Computed values

## RbLuF4 (Cmcm)
r2SCAN results
mass density: 4.74 g/cm3
cohesive energy: 5.34 eV/atom

## Y6B7F6 (C2/m)
r2SCAN+rVV10 results
mass density: 4.93 g/cm3
signed distance to the hull of all other phases (positive above): 181 meV/atom
cohesive energy: 6.07 eV/atom
density of states at the Fermi level: 0.18 per eV per atom

## CoHgO₂ (P2/m)
r2SCAN+U results
mass density: 8.50 g/cm3
signed distance to the hull of all other phases (positive above): 86 meV/atom

## YZr₂ (P6/mmm)
PBEsol results
mass density: 6.12 g/cm3
density of states at the Fermi level: 1.02 per eV per atom

## Hg₇K₂ (P3̄m1)
r2SCAN results
mass density: 9.30 g/cm3
signed distance to the hull of all other phases (positive above): -12 meV/atom
cohesive energy: 0.80 eV/atom
density of states at the Fermi level: 0.32 per eV per atom

## AgCl₆LaPb (P3)
r2SCAN+rVV10 results
mass density: 5.15 g/cm3
signed distance to the hull of all other phases (positive above): 1 meV/atom
cohesive energy: 3.95 eV/atom

## CaCoH₆K (F4̄3m)
r2SCAN results
mass density: 2.45 g/cm3
signed distance to the hull of all other phases (positive above): -2 meV/atom
cohesive energy: 2.84 eV/atom

## BiCuS2 (Pnma)
r2SCAN+D4 results
mass density: 6.46 g/cm3
signed distance to the hull of all other phases (positive above): -4 meV/atom
measured: density 6.38 g/cm³ (emplectite)